Calculated properties

a (110)-oriented AgMg₂AlS₄ surface in Pmn2₁ was studied in r²SCAN+rVV10, where its surface energy σ equals 0.60 J/m².
Within r²SCAN+rVV10, a (100)-oriented Al₂SnTe surface in I4̄2d is found to have a surface energy σ of 0.68 J/m².
Within r²SCAN+rVV10, a (101)-oriented Hg₂CdTe₃ surface in Cc is found to have a surface energy σ of 0.30 J/m².
Within r²SCAN+rVV10, a (001)-oriented Nb₂CuSi₂ surface in C2/m is found to have a surface energy σ of 2.17 J/m².
a (112̄2)-oriented WCo₃ surface in P6̄m2 was studied in r²SCAN, where its surface energy σ equals 2.20 J/m².
The (101) surface of ZrFeCo in Imma was studied in r²SCAN, where its surface energy σ equals 2.33 J/m².
Within r²SCAN, a (213̄0)-oriented Tl₆Si₂O₇ surface in P3̄ is found to have a surface energy σ of 0.20 J/m².
a (001)-oriented Pd₂S₃ surface in Pmmn was studied in r²SCAN+rVV10, where its surface energy σ equals 0.13 J/m².
a (111̄)-oriented Ag₃Pb₂Cl₇ surface in Cm was studied in r²SCAN+rVV10, where its surface energy σ equals 0.40 J/m².
a (211)-oriented In₂V₂O₇ surface in Fd3̄m was studied in r²SCAN (remark: perhaps lowered by a distortion), where its surface energy σ equals 0.80 J/m².
a (116)-oriented ordered Cd₀.₅Zn₀.₅SnAs₂ surface in I4̄ was studied in r²SCAN+rVV10, where its surface energy σ equals 0.80 J/m².
Within r²SCAN+rVV10, the (131) surface of PmHg2Te in Cmcm is found to have a surface energy σ of 0.68 J/m².
Within r²SCAN, the (20-1) surface of Ca2Y2Al4O11 in Cm (remark: may be polar) is found to have a surface energy σ of 1.57 J/m².
a (321)-oriented Hf₄MoIr₃ surface in Im3̄m was studied in r²SCAN, where its surface energy σ equals 2.37 J/m².
The (113) surface of HfIrAl5 in P4/mmm was studied in r²SCAN, where its surface energy σ equals 1.60 J/m².
Within r²SCAN, the (01-13) surface of Sr5Nb4O15 in P-3m1 is found to have a surface energy σ of 0.95 J/m².
Within r²SCAN, a (101̄0)-oriented Ca₂GeO₄ surface in P3̄m1 is found to have a surface energy σ of 1.12 J/m².
Within r²SCAN+rVV10, the (10-12) surface of Zr2GeTe in P63/mmc is found to have a surface energy σ of 1.47 J/m².
a (110)-oriented KPbBP₂O₈ surface in Cc was studied in r²SCAN, where its surface energy σ equals 0.61 J/m².
Within r²SCAN, a (0001)-oriented Zr₃TaFe₈ surface in R3m is found to have a surface energy σ of 2.43 J/m².
Within r²SCAN+rVV10, the (001) surface of SbAsS3 in Pnma is found to have a surface energy σ of 0.19 J/m².
a (131)-oriented Sc₃CO₂ surface in C2/c was studied in r²SCAN, where its surface energy σ equals 1.34 J/m².
a (001)-oriented Ca₃CdO₄ surface in Imm2 was studied in r²SCAN, where its surface energy σ equals 0.84 J/m².
Within r²SCAN+rVV10, a (100)-oriented BaAg₄Te₃ surface in Cmcm (remark: perhaps lowered by a distortion) is found to have a surface energy σ of 0.32 J/m².